Computed values

We ran DFT-r2SCAN on Ni_V in pyrochlore Y2V2O7 (1/8 substitution) and found that its density of states N(E) averaged over approximately EF ± 0.4 eV is 0.192 states/eV per atom, its spin polarisation of the electronic states near the Fermi level is 99.70 %, its cell spin magnetic moment is 7 μB and its maximum site-projected spin moment is 1.492 μB. We ran DFT-HSE06 on neutral Vac_N in tetragonal TiCrN (P4/nmm, no. 129) (24-atom host supercell, chemical potentials taken from the elemental phases) (remark: doubtful: it includes the strain energy of another functional's geometry) and found that its formation energy E_f is 3.07 eV.